cluster of 3 Ni atoms on Si(111) with each top Si atom bonded to one CH₃, lowest form found, unreacted with the surface; rev-vdW-DF2 (remark: the same calculation in r2SCAN+rVV10 missed its lab check; an atom lies within the surface; the program warned about an electronic state; the flat form isn't level); mean adsorption energy per atom relative to free atoms (positive = exothermic) 4.24 eV
amorphous In-Ga-Zn oxide (In:Ga:Zn = 2:3:1), In atom (neighbours O at 2.10, 2.12, 2.19, 2.23, 2.26 and 2.38 Å; nearest metal Ga at 2.98 Å; 4.91 Å from the defect) at an O vacancy (charge +1; the missing O was bonded to 2 Ga and 1 Zn; nearest metals Ga at 1.8 Å, Zn at 2.0 Å, In at 2.5 Å, Ga at 3.0 Å and Zn at 3.2 Å); HSE06 on r2SCAN geometries (remark: a learned potential made the glass; it may ionize in a larger cell; this form is never the stable one in HSE06); s-channel spin population in the atom's projector augmented-wave sphere 0.007 electrons; np↑ − np↓ within the atomic PAW sphere 0.002 electrons; local d spin magnetization in the PAW sphere 0.001 electrons
ligand-transfer intermediate in the gas-phase reaction TaF₅ + Al(CH₃)₃ → Ta(CH₃)F₄ + Al(CH₃)₂F, singlet, with both the old and the new bonds; ωB97X-D3(BJ); tantalum–fluorine distance for the bond that the reaction cleaves 2.07 Å; Ta–F Mayer BO (bond cleaved in the reaction) 0.49; aluminum–carbon distance for the bond that the reaction cleaves 2.16 Å; Al–C Mayer BO (bond cleaved in the reaction) 0.49; r_Ta–C (bond formed during the reaction) 2.33 Å; Ta-C MBO (bond formed on reaction) 0.69
bare a-InGaZnO₄, surface O atom (bonded to Ga and In, and to Zn of the adsorbate; 1.0 Å below the adsorbate-free surface's top heavy atom; one of 2 alike) beside reacted ZnEt2 (split into C2H5Zn (on O) and C2H5 (on In)), coverage 0.86 per nm²; HSE06 ΔSCF on r2SCAN+rVV10 geometries (remark: its lab check passed, but had no case like this; one small patch, and a learned potential made the glass; other products may be lower); O 1s core ionization energy (relative to the vacuum level of the surface with no adsorbate, calibrated using one experimental peak) 535.81 eV; XPS chemical shift of O 1s from the substrate component -0.23 eV
clean p(2×2)-reconstructed Si₀.₅Ge₀.₅(100) surface with asymmetric dimers, C atom (bonded to 3 H and O) of intact adsorbed MeOH, coverage 0.82 per nm²; r2SCAN+rVV10 (remark: one random arrangement of the alloy); C–H bond length 1.09 Å; C–O bond length 1.47 Å; z − z(top heavy atom of the adsorbate-free surface) 1.2 Å
the reaction Si3H8* + F* → SiH3SiH2SiH2* + HF* on Si-terminated IrSi(011) (axes b < a < c); harmonic transition-state theory on rev-vdW-DF2 (remark: this method missed its lab check on barriers); log₁₀(k1/s⁻¹), forward step, per site with θ = 1 for each adsorbed reactant, T = 200 °C -3.6; log₁₀(k1/s⁻¹), forward step, per site with θ = 1 for each adsorbed reactant, T = 300 °C -0.8; log₁₀(k1/s⁻¹), forward step, per site with θ = 1 for each adsorbed reactant, T = 400 °C 1.1
Ni diffusion along the Σ5 (310)[001] symmetric tilt grain boundary in fcc Cu; r2SCAN (remark: this method missed its lab check); segregation energy relative to the most stable site in bulk Cu (negative = favourable) 0.00 eV
reaction W(CH3C(CH2)(CH3)N)((CH3)3CN)(N(CH3)2)2* → W((CH3)3CN)(N(CH3)2)2* + CH3C(CH2)(CH3)N* on W(110); harmonic transition-state theory on RPBE//rev-vdW-DF2 (remark: no saddle, as the path falls straight to the products); log10 k_fwd (s⁻¹) at 200 °C 10.3; log10 k_fwd (s⁻¹) at 300 °C 10.8; log10 k_fwd (s⁻¹) at 400 °C 11.1; log10 of the reverse rate constant in s⁻¹ at 300 °C, per site at unit coverages -4.4
gaseous BBr3, name: boron tribromide; ωB97M-V//ωB97X-D3(BJ); B 2p character of the added electron's orbital in the geometry-optimised anion 38 %; Br 4p character of the added electron's orbital in the geometry-optimised anion 30 %; B 2s character of the added electron's orbital in the geometry-optimised anion 18 %; excess-electron orbital weight outside the occupied free-atom shells (relaxed anion) 14 %; root-mean-square orbital radius r_rms of the excess electron (relaxed anion) 2.0 Å
reaction WH₆(g) → WH₅(g) + H(g); ωB97M-V//ωB97X-D3(BJ) (remark: not checked against measurements); bond dissociation energy at 0 K 2.69 eV
reaction SiOClBr(g) → SiClBr(g) + O(g); PBE0-D3(BJ)//ωB97X-D3(BJ) (remark: not checked against measurements); bond dissociation energy at 0 K 5.32 eV
acid-hydrolytic rupture of the Si–N linkage of Si(OH)₃-NH₂ (a molecular model of silicon nitride) by H₃O⁺ in aqueous media, 4 further explicit waters, etchant at 1 mol/L, associative path; ωB97M-V/C-PCM//B3LYP-D4 (remark: this method missed its lab check; ωB97M-V's Si-N barriers are far below those from measured etch rates); maximum Gibbs energy rise from the reactants or any minimum to a later transition state at 25 °C 27.8 kJ mol⁻¹; log10 of the Eyring rate constant per bond (s⁻¹) at 25 °C and 1 M etchant 7.9